Simulation summary

Calculations on C4NiS8Ta8 (R-3m, #166) with r2SCAN yield a volume of 15.3 Å³ per atom.